Calculated properties

wurtzite ZnO (P63mc), defect pair of a S-on-O substitution and a N-on-O substitution, charge +2, C1 symmetry, local vibrational mode: the highest of 4, shared by the defect's S and N; PBEsol at r2SCAN's lattice (remark: its lab check passed, but had no case like this); harmonic vibrational frequency: 711 cm^-1
Cl on O's site in amorphous InGaZnO4 of low density (5.24 g/cm³), mean over sites; DD-PBE0 (remark: a learned potential made the glass; not checked against measurements; some of its traps are shallow in r2SCAN, and may ionise in a larger cell); (-1/+1) thermodynamic transition level below the conduction band edge: -0.04 eV
4H-SiC(0001):OH (one OH per top Si), reaction O-H* + SiH3(NiPr2) → O-SiH3* + HNiPr2 (first ligand exchange), surface cell area 0.98 nm²; r2SCAN+rVV10 (remark: on the hexagonally stacked one of this polytype's two terraces); ΔE_ZPE of the intrinsic activation barrier (adsorbed state → TS): -0.08 eV; zero-point vibrational contribution to the energy of the activated complex, relative to the separated reactants: -0.08 eV; ZPE(adsorbed state before reaction) − ZPE(separated reactants): 0.00 eV; ZPE correction to the reaction energy, separated reactants → separated products: 0.03 eV
Pd(111) (clean surface), ordered monolayer of the phosphonic acid C12H27O3P (R-PO(OH)2 → RPO3H* + ½ H2, R = dodecyl); r2SCAN+rVV10 on rev-vdW-DF2 geometries (remark: this kind of calculation missed its lab check; r2SCAN+rVV10's magnetism here may be an artefact; at one density or more, without spin, though the layer may be magnetic); grafting density giving the lowest per-molecule energy (of 3.81, 4.36 and 5.09): 3.81 molecules/nm²
amorphous oxide of Ga and Zn in the atomic ratio 1:1, Ga atom (with a share of the trapped electrons; neighbours O at 1.81, 1.86 and 1.88 Å; nearest metal Zn at 2.60 Å; 1.24 Å from the defect) at an O vacancy (charge 0; the missing O was bonded to 2 Ga and 1 Zn; nearest metals Ga at 1.2 Å, Ga at 1.6 Å, Zn at 2.1 Å, Zn at 2.8 Å and Ga at 3.2 Å); HSE06 on r2SCAN geometries (remark: such values missed their lab check; a learned potential made the glass; the sign means little, as η is near 1); C_Q(⁷¹Ga): -12.4 MHz; asymmetry ηQ of the quadrupole coupling tensor: 0.92
β-Si3N4(0001) with 6.0 NH2 and 6.0 NH per nm², reaction N-H* + N-Ti(OiPr)3* → (N)2Ti(OiPr)2* + iPrOH (later ligand exchange; following N-H* + Ti(OiPr)4 → N-Ti(OiPr)3* + iPrOH; the grafted Ti is bonded to one NH of the surface), 1.50 nm² cell; RPBE//r2SCAN+rVV10 (remark: r2SCAN+rVV10 missed its lab check on barriers; may be largely strain); Ea: 1.41 eV; reverse energy barrier from the product state before desorption: 0.34 eV; overall ΔE‡ including the desorption step (greatest rise from any state to any that follows it): 1.41 eV
amorphous SiO2 with 4.1 F per nm², etch step (*O)SiF3 + HCl(g) → *OH + SiClF3(g) (HCl breaking the last Si-O back bond; once the site has reacted with 2 HF), at the Si that starts bonded to F at 1.56, F at 1.57, F at 1.57 and O at 1.60 Å, whose 1.60 Å bond breaks, 1.45 nm² cell; transition-state theory on HSE06-D3(BJ)//r2SCAN+rVV10 (remark: r2SCAN+rVV10 missed its lab check on barriers; one patch of a glass that a learned potential made; one site of one small amorphous model; the surface is metastable, as it has a lower form); log₁₀ of the barrier-crossing rate (s⁻¹ per free site) from the gas phase at 25 °C and 1 Torr: -18.9; log₁₀ of the barrier-crossing rate (s⁻¹ per free site) from the gas phase at 250 °C and 1 Torr: -10.0; log₁₀ of the barrier-crossing rate (s⁻¹ per free site) from the gas phase at 600 °C and 1 Torr: -5.1; log10 of the forward rate constant (s⁻¹) at 25 °C, starting from the adsorbed reactant: -12.0; log10 of the forward rate constant (s⁻¹) at 250 °C, starting from the adsorbed reactant: -1.8
TaN (P-62m), vacancy-mediated migration of Pt, substituting for Ta, as a complex with a vacant Ta site; r2SCAN; Bader charge on Pt at the saddle point: -0.34 e; m_Pt at the TS: 0.01 μB; defect relaxation volume in the saddle-point configuration: 7.6 Å3; d_min(Pt-N) at the TS: 1.99 angstrom
a shorted capacitor of wurtzite Zn0.67Mg0.33O (0001) between Si-ended CoSi2(111) electrodes, 8 cation planes thick, ordered alloy with zigzag chains of the rarer cation, fluorite-type CoSi2 strained to fit the film, single domain; HSE06 band edges on the r2SCAN+rVV10 line-up (remark: this method missed its lab check; an electrode reconstructed; an interface reacted; a band edge is near the Fermi level in r2SCAN+rVV10, so carriers may spill into the film); conduction-band offset from the electrode Fermi level (P away from the interface): 0.12 eV; electron barrier height for polarization directed toward the interface: 0.55 eV; hole SBH at the interface on the tail side of the polarization vector: 3.32 eV; hole barrier height for polarization directed toward the interface: 2.89 eV
orthorhombic antipolar Hf0.5Zr0.5O2 (space group No. 61, Pbca) containing titanium on 12.5% of its cation sites, epitaxially strained to the (001) plane of the polar phase at 0% biaxial strain, in its own lowest-energy orientation, single Hf14Zr14Ti4O64 SQS; HSE06 on r2SCAN+rVV10 geometries (remark: not checked against measurements); top of the occupied states relative to that of the polar orthorhombic Pca2_1 film, anion-aligned: -0.10 eV; ΔE_CBM vs polar Pca21 film (anion alignment): -0.12 eV
a-Ga2O3, O atom (neighbours Ga at 1.87 Å (which has 4 O), Ga at 1.91 Å (3 O), Ga at 1.95 Å (5 O); 3.55 Å from the defect) at an O vacancy (charge 0; the missing O was bonded to 4 Ga; nearest metals Ga at 2.0 Å, Ga at 2.1 Å, Ga at 2.3 Å, Ga at 2.3 Å and Ga at 3.1 Å); LAK on r2SCAN geometries (remark: such values missed their lab check; a learned potential made the glass); ¹⁷O quadrupole coupling constant (C_Q): 5.11 MHz; asymmetry ηQ of the quadrupole coupling tensor: 0.59
TS-1 of the aqueous Si–N bond cleavage of Si(NH2)(OH)2–NHSiH3 (cluster representing Si3N4) by OH⁻ with N(CH3)4⁺, 3 further explicit waters, etchant at 1 mol/L, its parts already together, associative path; at this point: Si-O forms and H transfer; ωB97M-V/SMD//B3LYP-D4; Si-N Wiberg bond order (bond to the leaving group): 0.75; IAO-derived charge of the silicon center: 1.82 e; leaving-nitrogen IAO charge: -1.19 e; WBI(Si–O, forming): 0.15
polar orthorhombic (Pca21) HfO2 with Y on 12.5% of the cation sites and Mo on 6.25% of the cation sites, stress-free, one quasi-random Hf26Y4Mo2O64 cell, uniform polarization reversal through the tetragonal structure; LDA (remark: not checked against measurements); energy of the switched state relative to the initial state, with the dopant sites unchanged: 0.6 meV per formula unit; spontaneous polarization Ps (half the switched charge along c): 52.6 μC/cm2
amorphous Al2O3 with 7.2 F per nm², ligand transfer F* + GaCl3 → Cl* + GaFCl2, which hands Cl to a top Al atom (originally bonded to 2 O and 2 F), 1.11 nm² cell; r2SCAN+rVV10 (remark: one patch of a glass that a learned potential made; the surface is metastable, as it has a lower form); Bader charge of the reacting Al atom in the activated complex: 2.58 e; Bader charge of the reacting F atom in the activated complex: -0.81 e; Bader charge of the reacting Ga atom in the activated complex: 1.82 e; Bader charge of the reacting Cl atom in the activated complex: -0.81 e
tetragonal SnO, defect pair of a K-on-Sn substitution and a F-on-O substitution, charge 0, atom: O with 3 Sn at 2.13 to 2.15 Å and 1 K at 2.59 Å, 2.6 Å from the defect; r2SCAN; O Bader charge q (ground state): -1.31 e; change in O Bader charge relative to the perfect crystal: 0.01 e
amorphous oxide of In and Zn in the atomic ratio 5:1, O atom (bonded to 4 In; 3.39 Å from the defect) at interstitial H (charge -1; as H on metal; nearest metals In at 1.8 Å, In at 1.9 Å, Zn at 2.2 Å, Zn at 3.5 Å and In at 3.5 Å); HSE06 on r2SCAN geometries (remark: such values missed their lab check; a learned potential made the glass; usually not the lowest form at this charge; the sign means little, as η is near 1); ¹⁷O quadrupole coupling constant (C_Q): 2.34 MHz
SnSSe (S-Sn-Se upward) on ZrSe2, AbC BaC stacked heterobilayer, stacking listed bottom to top, anions in uppercase, layers strained to a common in-plane lattice constant; HSE06 on r2SCAN+rVV10 geometries (remark: not checked against measurements); calculated band gap Eg: 0.90 eV
reaction Rh(CH2CHCH2)(CO)2* → Rh(CH2CHCH)(CO)2* + H* on Si-terminated MnP-type RhSi(011) (axes b < a < c) precovered with 12.6 H per nm², 1.58 nm² surface supercell; RPBE//rev-vdW-DF2 (remark: the layer rearranges into a higher form than its reference, and a lower one may exist); ETS relative to the gas-phase reactant: 2.44 eV; change in transition-state energy from the clean surface, with both energies relative to the gas: 2.25 eV
reaction in water of the HF2⁻ anion with the silicon nitride model compound Si(OH)3-NH2 to break the Si–N bond, 1 extra explicit H2O, 1 M etchant, associative mechanism; r2SCAN-D4/SMD//B3LYP-D4 (remark: this method missed its lab check; the change with temperature is unreliable; with so few waters the barrier may be far off; ωB97M-V's Si-N barriers are far below those from measured etch rates); log10 of the per-bond transition state theory rate in s⁻¹ at 80 °C in 1 M etchant: 4.8
reaction dmap* → CH3N(CH3)CH2C(CH3)O* + H* on Al/Ni-terminated NiAl(110) precovered with 6.4 O per nm², 0.94 nm² cell, dmap: 1-dimethylamino-2-propoxide; harmonic transition-state theory on r2SCAN+rVV10//rev-vdW-DF2 (remark: the same calculation in rev-vdW-DF2 missed its lab check on clean surfaces' barriers; the surface itself rearranges; the layer rearranges into a higher form than its reference, and a lower one may exist; the barrier may be too high, as the path starts above the reactants' lowest state; the search may have missed a lower arrangement of the layer); lg(k_rev/s⁻¹) at 300 °C, site-normalised, unit coverages: 7.1
single adatom of W on Ta(110) with one quarter of its top-layer sites taken by Ge; r2SCAN+rVV10 (remark: the adatom is metastable, as it's lower once it enters or rearranges the surface; the clean slab's structure differs between functionals; the added element's arrangement is assumed); nearest-neighbour distance to Ge at the preferred adsorption site: 2.48 angstrom; Δz from the clean surface's topmost atom, at the most stable binding site: 1.34 angstrom; Bader partial charge at the energetically preferred site: -0.53 e; magnitude of the Hirshfeld atomic spin population N↑ − N↓ of the adatom at the minimum-energy site: 0.00 μB
LiF surface with (100) orientation, ligand transfer F* + HfCl4 → Cl* + HfFCl3, which hands Cl to a top Li atom (originally bonded to 5 F), surface unit cell of 1.18 nm²; r2SCAN+rVV10; ZPE correction to E_ads before reaction: 0.01 eV; ZPE correction to the reaction energy (separated reactants → separated products): 0.00 eV
monoclinic ZrO2 (P21/c), defect pair of a vacant O site and a Ga-on-Zr substitution, charge -2, spin 1/2, on the O site with 3 Zr at a mean 2.09 Å, about C1 symmetry, nucleus: O with 4 Zr at 2.15 to 2.27 Å, 3.98 Å from the atom with the most spin; HSE06; smallest-magnitude principal value of the ¹⁷O hyperfine tensor: 0.47 MHz; intermediate-magnitude principal value of the ¹⁷O hyperfine tensor: 0.65 MHz; ¹⁷O A-tensor eigenvalue of largest magnitude: -6.92 MHz; core contribution to the ¹⁷O Fermi contact term: 1.62 MHz
diamond-cubic Ge, Bi-vacancy complex, experimental lattice parameters, q = -2, S = 1/2, approximately Cs symmetry; HSE06 (remark: probably depends on the cell's size; sensitive to the k-mesh); total spin-up minus spin-down population of the Bi atoms: 0.00 electrons; total spin-up minus spin-down population of the Ge atoms: 1.00 electrons
W(110) (clean surface), ordered monolayer of the carboxylic acid C12H22O2 (R-COOH → RCOO* + ½ H2, R = undec-10-enyl), molecules packed at 3.54 per nm², 1 to a cell; BEEF-vdW on rev-vdW-DF2 geometries (remark: not checked against measurements); work function Φ of the uncoated substrate: 5.06 eV
SiO2/4H-SiC structure with polar interfaces, C atom (bonded to 1 H at 1.09 Å and 3 Si at 1.86 to 1.87 Å; bonded to the added H; 3.9 Å into the 4H-SiC from the interface at the Si face (0001) of 4H-SiC) at a Si vacancy with added 2 H (charge 0; 3.0 Å into the 4H-SiC from the interface at the Si face (0001) of 4H-SiC) in a stack; r2SCAN ΔSCF on HSE06 geometries (remark: atoms' shifts narrowly missed their lab check; one small model of the interface); ΔBE(C 1s) vs. the interior average of defect-free 4H-SiC: 0.01 eV
w-AlN, defect pair of a Zr-on-Al substitution and a Ga-on-Al substitution, charge 0, spin 1/2, about Cs symmetry, nucleus: Al with 4 N at 1.85 to 1.90 Å, 3.25 Å from the atom with the most spin, mean of 2 alike; HSE06 (remark: the isotropic part lacks core polarization); principal ²⁷Al hyperfine coupling of smallest magnitude: 4.04 MHz; principal ²⁷Al hyperfine coupling of second-largest magnitude: 5.05 MHz; largest-magnitude principal value of the ²⁷Al hyperfine tensor: 6.63 MHz
O vacancy with added N near the amorphous HfO2/amorphous SiO2 interface, 5.5 Å deep in a-HfO2, measured from interface 1; TASK (remark: one site in one model; shallow levels aren't counted; the passivant doesn't stay bonded at the defect; the defect moves or rebonds away from this site; includes a wider rearrangement of the stack; a more oxidized form may be more stable); preferred charge state for a Fermi level at the valence band top of amorphous HfO2: 5 e; stable charge state at the CBM of amorphous HfO2: -1 e
a shorted capacitor of wurtzite Al0.67Sc0.33N (0001) between Mo(110) electrodes, 8 cation planes thick, ordered alloy with zigzag chains of the rarer cation, bcc Mo strained to fit the film, abrupt single-domain model, with W in place of the metal of the electrode's first plane at its top interface, polarized toward the top interface; PBEsol on r2SCAN+rVV10 geometries (remark: not checked against measurements); ΔΦBn at the top interface vs. the unmodified interface: 0.06 eV
MgO (Fm-3m), Cu-on-Mg substitution, charge +1, spin 1, about Oh symmetry, nucleus: Mg with 6 O at 2.08 to 2.11 Å, 2.98 Å from the atom with the most spin, mean of 12 alike; HSE06 (remark: the sign means little, as η is near 1); ²⁵Mg quadrupolar coupling constant CQ: -1.00 MHz; asymmetry of the EFG tensor: 0.92
HfO2 + 6.25 at.% Lu (cation basis), orthorhombic Pbca, antipolar, with 1.56% of O sites empty to balance the dopant charge, epitaxially strained to the (111) plane of the polar phase at -2% biaxial strain, in its own lowest-energy orientation, single Hf30Lu2O63 SQS; HSE06 on r2SCAN+rVV10 geometries (remark: not checked against measurements); energy relative to the polar orthorhombic Pca2_1 film: -11.2 meV per formula unit
amorphous oxide of In and Ga in the atomic ratio 1:2, Ga atom (bonded to 5 O; 2.87 Å from the defect) at an O vacancy holding one H (charge +1; as H on metal; the missing O was bonded to 3 Ga; nearest metals Ga at 1.9 Å, Ga at 2.3 Å, Ga at 2.7 Å, Ga at 2.9 Å and Ga at 2.9 Å); HSE06 on r2SCAN geometries (remark: such values missed their lab check; a learned potential made the glass); C_Q(⁷¹Ga): -10.4 MHz